{"formula": "lithium aluminum iodide", "sg": "I-4", "xc": "DFT (r2SCAN)", "remark": "without LO-TO splitting", "highest zone-center phonon frequency [cm-1]": 335}
{"formula": "Hg3ZnSe4", "sg": "R3m", "case": "+1% biaxial strain in the (11-20) plane", "xc": "DFT-PBEsol", "remark": "without LO-TO splitting", "highest zone-center phonon frequency [cm-1]": 209}